- Sb on Ru's site in amorphous Ru50Zr50, mean over sites: r2SCAN meta-GGA (remark: not checked against measurements; a learned potential made the glass; sites were chosen for an easy hop of the host's atom) migration barrier into a neighboring Ru vacancy 0.96 eV
- B substituting for Ru in amorphous Ru70Ta30, averaged over sites: RPBE on r²SCAN geometries (remark: not checked against measurements; a learned potential made the glass; sites were chosen for an easy hop of the host's atom) migration barrier into a neighboring Ru vacancy 0.59 eV
- Zr substituting for Ru in amorphous Ru80P20, averaged over sites: RPBE on r²SCAN geometries (remark: not checked against measurements; a learned potential made the glass; other atoms move most in some hops; some hops end in hardly any well; only 2 sites gave a value; sites were chosen for an easy hop of the host's atom) migration barrier into a neighboring Ru vacancy 0.46 eV